Nb2CO2 [R-3m] was studied in BEEF-vdW, where its calculated band-gap energy equals 0.0 eV. silver(III) oxide [Fdd2, #43] (-1% biaxial strain in the (100) plane) was studied in GW (G₀W₀@HSE06), where its calculated band-gap energy equals 1.9 eV. In5GaN2As4 [Cm, #8] was studied in WC, where its calculated band-gap energy equals 0.0 eV. Within HSE, Sc5AgSeS7 [R3m] is found to have a calculated band-gap energy of 2.5 eV. Within OFR2, HfZrSi2As2 [P4mm, #99] (on the lattice of HfZrGe2As2) is found to have a calculated band-gap energy of 0.0 eV. TiV3In2B2 [P3m1] (on the lattice of TiV3In2C2) was studied in r²SCAN, where its calculated band-gap energy equals 0.0 eV. Measurements on AlPO4 (phase not stated) find an optical gap of 8.1 eV. Within DD-RSH-CAM, AlPO4 [Cmcm] is found to have a calculated band-gap energy of 9.7 eV. LiIrGe2O6 [R3, #146] was studied in MS2, where its calculated band-gap energy equals 0.5 eV. Within HSE, Mo2SnS6 [P-3m1, #164] (on the lattice of Zr2SnS6) is found to have a calculated band-gap energy of 0.0 eV. ScAg2O4 [I41/a, #88] (+1.5% uniaxial strain along [001]) was studied in GGA-PBEsol, where its calculated band-gap energy equals 0.0 eV. Within r²SCAN, WTi3O8 [Immm, #71] (+1.2% biaxial strain in the (001) plane) is found to have a calculated band-gap energy of 0.0 eV. CBrN [Imm2, #44] was studied in TASK, where its calculated band-gap energy equals 6.2 eV.